Simulation summary

Mg3Zn3Se5Te (space group P3m1)
functional: r2SCAN meta-GGA
calculated smallest direct gap: 1.435 eV

Bi$_2$Ge$_2$O$_7$ (space group Fd$\bar{3}$m), uniaxially strained by +2.4% along [001], zero transverse strain
functional: DD-r²SCANH
calculated smallest direct gap: 4.611 eV

TlPbCl$_3$ (space group Pnma), lattice parameters set to TlPbBr$_3$ values
functional: HSE06 hybrid DFT
remark: doubtful: a control may not isolate what it is meant to, or may not be quite as described
calculated smallest direct gap: 4.163 eV

Cd$_4$Mg$_3$S$_2$Se$_5$ (space group R3m)
functional: PBEsol+D3
remark: doubtful: the gap is so narrow that the bands may be crossed or inverted
calculated smallest direct gap: 0.407 eV

Sb$_2$STe$_2$ (space group P2/m), uniaxially strained by +2% along [010], zero transverse strain
functional: HSE06+D3
calculated smallest direct gap: 0.617 eV
median energy of the optical transitions: 2.325 eV
energy relative to the unstrained cell: 2.774 meV/atom
uniaxial stress, positive in tension: 1.482 GPa

lithium nitrate (space group R3̄c), uniaxially strained by +0.5% along [11̄00]
functional: SCAN
calculated smallest direct gap: 3.846 eV

C$_{17}$H$_{22}$B$_{10}$ (space group P$\bar{1}$)
functional: r²SCAN+D4
remark: doubtful: the cell isn't fully relaxed
calculated smallest direct gap: 2.212 eV

AuCuBi$_2$O$_2$S$_2$ (space group P$\bar{4}$m2)
functional: evGW0@r²SCAN
calculated smallest direct gap: 1.181 eV
median energy of the optical transitions: 4.708 eV

ordered W$_{0.5}$Mo$_{0.5}$S$_{0.5}$Se$_{1.5}$ (space group Pm)
functional: PBE0@PBE
calculated smallest direct gap: 2.409 eV

LuBrClI (space group P$\bar{1}$), lattice parameters set to LaBrClI values
functional: DFT (PBEsol)
calculated smallest direct gap: 2.624 eV

Al$_4$GeO$_4$ (space group Cmc2$_1$)
functional: r2SCAN meta-GGA
calculated smallest direct gap: 3.055 eV

ordered Hg$_{0.2}$Zn$_{0.8}$S$_{0.6}$Se$_{0.4}$ (space group Imm2)
functional: HSEsol+SOC
calculated smallest direct gap: 1.678 eV

cubic KNbO$_3$, +2% uniaxial strain parallel to [001]
functional: HSE06 hybrid DFT
calculated smallest direct gap: 3.502 eV
median energy of the optical transitions: 7.131 eV
energy relative to the unstrained cell: 6.050 meV/atom
uniaxial stress, positive in tension: 7.393 GPa

ordered Cd$_{0.4}$Zn$_{0.6}$Se$_{0.6}$Te$_{0.4}$ (space group Cm)
functional: HSE06 hybrid DFT
calculated smallest direct gap: 1.583 eV

Ge$_3$AsO$_4$F$_3$ (space group R3), at 4 GPa
functional: HSE06 hybrid DFT
calculated smallest direct gap: 4.862 eV

Sr$_2$ScTaO$_6$ (space group P4/mmm)
functional: PBE0
calculated smallest direct gap: 3.572 eV